Task: estimate the PET-MAD-S 1.6 (machine-learned potential) result for Al2NP [P3m1, #156].
Answer: second-order elastic constant C44 58.63 GPa, isotropic Poisson ratio (VRH) 0.281, empirical-model Hv 9.577 GPa, polycrystalline P-wave velocity 8.700 km/s, transverse sound velocity v_t of the polycrystalline aggregate 4.797 km/s and elastic-constant Debye temperature T_D 646.8 K

Task: estimate the DFT (PBEsol) result for Sc2S2Se [Immm, #71].
Answer: static dielectric constant 20.8

Q: What does DFT (PBEsol) give for In2Al4P3As3 [P3m1]?
A: The cell volume per atom is 23.2 Å3/atom.

Q: What does optB88-vdW give for Ca2NiAuIn4 [Amm2, #38]?
A: The average DOS within approximately ±0.2 eV of the Fermi level is 0.412 states/eV per atom.

Task: estimate the DFT (LDA) result for W2TaMo3 [P2/m].
Answer: average DOS within approximately ±0.2 eV of the Fermi level 0.437 states/eV per atom

Task: estimate the DFT (LDA) result for Na8Se3O [Pm-3m].
Answer: electron effective mass m* 0.23 m₀

Q: What does DFT (r2SCAN) give for W2HfSi2C5 [P3m1, #156]?
A: The mass per unit volume is 8.837 g cm⁻³, the mean NN distance is 1.960 Å, the cell parameter a is 3.196 Å, the c-axis length is 14.07 Å and the mean bond length between the Hf site and its 4 nearest neighbours is 2.123 Å.

Q: What does hybrid DFT (HSE06) give for Cs4BaSr3Bi4 [I-42m] (+1.6% biaxial strain in the (001) plane)?
A: The calculated smallest direct gap is 1.220 eV, the strain-induced change in total energy is 1.670 meV/atom and the avg. in-plane stress (+ = tension) is 0.314 GPa.